Crystal  Symmetry  System  Theory  Longitudinal modulus, as AMSET was given it [GPa]
Zn2BiSb3  P41  temperature: 900, bands: hse06, carriers: electrons, doping: 19  strained cells' stresses (r²SCAN)  71
Cd8Te7Se  F-43m  -  strained cells' stresses (r²SCAN+rVV10)  63
La3Cu3BiSb3  R3c  temperature: 900, bands: hse06, carriers: holes, doping: 19  strained cells' stresses (r²SCAN)  135
BiRhTe  P213  temperature: 600, bands: hse06, carriers: holes, doping: 19  strained cells' stresses (r²SCAN+rVV10)  190
CdSb2  I4122  temperature: 300, carriers: holes, doping: 19  strained cells' stresses (r²SCAN+rVV10)  57
CaAl2Si2-type BaMg2As2  P-3m1  temperature: 300, bands: hse06, carriers: holes, doping: 19  strained cells' stresses (r²SCAN)  98
YGeSbTe4  P21/m  -  strained cells' stresses (r²SCAN)  40
Cd2SbAs  Pca21  temperature: 600, bands: hse06, carriers: holes, doping: 19  strained cells' stresses (r²SCAN+rVV10)  87
HgAs2  P-3m1  -  strained cells' stresses (r²SCAN)  35
LiTiPdIn  F-43m  temperature: 600, bands: hse06, carriers: holes, doping: 19  strained cells' stresses (r²SCAN)  191
CdZnSb2  Pca21  temperature: 600, bands: hse06, carriers: holes, doping: 19  strained cells' stresses (r²SCAN)  80
ZnAu2O4  C2/m  temperature: 900, bands: hse06, carriers: electrons, doping: 19  strained cells' stresses (r²SCAN)  203
ZnInSbTe  Pca21  temperature: 600, bands: hse06, carriers: holes, doping: 19  strained cells' stresses (r²SCAN)  75
TlAlO3  Pnma  temperature: 300, bands: hse06, carriers: electrons, doping: 19  strained cells' stresses (r²SCAN)  339
SnGeTe2  Cm  temperature: 900, bands: hse06, carriers: electrons, doping: 19  strained cells' stresses (r²SCAN)  57
Bi2TeS2  R3m  temperature: 900, bands: hse06, carriers: holes, doping: 19  strained cells' stresses (r²SCAN+rVV10)  62
CuAuWTe4  I222  temperature: 600, bands: hse06, carriers: holes, doping: 19  strained cells' stresses (r²SCAN)  37
In2Se3  Cc  temperature: 600, bands: hse06, carriers: electrons, doping: 19  strained cells' stresses (r²SCAN+rVV10)  54
Zn4SiO6  P3  temperature: 300, bands: hse06, carriers: electrons, doping: 19  strained cells' stresses (r²SCAN)  157
Se5S  C2  temperature: 600, bands: hse06, carriers: holes, doping: 19  strained cells' stresses (r²SCAN)  23
CaAl2Si2-type BaCd2As2  P-3m1  -  strained cells' stresses (r²SCAN+rVV10)  93
MgZn2As2  P-3m1  temperature: 600, bands: hse06, carriers: electrons, doping: 19  strained cells' stresses (r²SCAN)  118
MgAs4  P41212  temperature: 300, bands: hse06, carriers: holes, doping: 19  strained cells' stresses (r²SCAN)  90
YRhTe  F-43m  temperature: 600, bands: hse06, carriers: holes, doping: 19  strained cells' stresses (r²SCAN+rVV10)  177
B20 RuSi  -  -  strained cells' stresses (r²SCAN)  374
ZnAl2GeSb4  I-42m  temperature: 600, bands: hse06, carriers: electrons, doping: 19  strained cells' stresses (r²SCAN)  97
Ag2MgSnTe4  I-4  temperature: 300, bands: hse06, carriers: holes, doping: 19  strained cells' stresses (r²SCAN)  57
perovskite NaSbO3  Pnma  temperature: 300, bands: hse06, carriers: electrons, doping: 19  strained cells' stresses (r²SCAN)  292
Hf2IrCuSn2  I-42d  temperature: 600, bands: hse06, carriers: electrons, doping: 19  strained cells' stresses (r²SCAN)  235
CdGe6Te7  R3  temperature: 600, carriers: holes, doping: 19  strained cells' stresses (r²SCAN+rVV10)  60
BaCu2TiTe4  P3121  temperature: 600, bands: hse06, carriers: electrons, doping: 19  strained cells' stresses (r²SCAN)  60
TlCuO  I-4m2  temperature: 300, bands: hse06, carriers: holes, doping: 19  strained cells' stresses (r²SCAN+U)  45